First-principles data

compound  case  method  remark  EIS − [E(neutral passivated site) + E(H2, gas)] [eV]  E(TS) w.r.t. isolated passivated site (q = 0) + gas-phase H2 [eV]  E_final − [E(isolated neutral passivated site) + E(H2, gas)] [eV]
As3≡Ga• dangling bond near the Al2O3/In0.5Ga0.5As(110) interface  1.2 Å into the In0.5Ga0.5As from interface 1, the upper (110) face of In0.5Ga0.5As against Al2O3, total charge 0, reaction: Ga-H + H′2 → Ga-H′ + HH′  RPBE  one path at one site in one model; not checked against measurements  0.93  1.60  0.38
an N dangling bond (backed by three Al) near the interface of Al2O3 on Al0.25Ga0.75N(0001)  1.1 Å into the Al0.25Ga0.75N from interface 2, the N face, (000-1), of Al0.25Ga0.75N against Al2O3, total charge 0, reaction: N-H + H′2 → N-H′ + HH′  r²SCAN  one path at one site in one model; not checked against measurements  0.96  2.94  0.96
dangling bond on an O atom bonded to two Hf, near the interface between amorphous HfO2 and 1L MoS2  1.2 Å into the amorphous HfO2 from interface 1, total charge 0, reaction: O-H + H′2 → O-H′ + HH′  HISS  one path at one site in one model; not checked against measurements  0.13  1.55  0.13
singly coordinated O bonded to one Si near the a-SiO2/monolayer MoS2 interface  1.1 Å into the amorphous SiO2 from interface 2, total charge 0, reaction: O-H + H′2 → O-H′ + HH′  HSE06+D3(BJ)  one path at one site in one model; this method missed its lab check  -0.16  2.87  -0.14
SiO2 on Si0.75Ge0.25(110) strained to Si  Si dangling bond (backed by three Si, a centre of the Pb family) near the interface, 0.9 Å into the Si0.75Ge0.25 from interface 1, total charge 0, reaction: Si-H + H′2 → Si-H′ + HH′  r2SCAN+rVV10  one path at one site in one model; the same calculation in HSE06 missed its lab check  -0.08  2.53  -0.06
an N dangling bond (backed by three Ga) near the interface of Al2SiO5 on GaN(0001)  1.1 Å into the GaN from interface 2, the N face, (000-1), of GaN against Al2SiO5, total charge 0, reaction: N-H + H′2 → N-H′ + HH′  HSE06  one path at one site in one model; not checked against measurements  1.19  2.75  1.19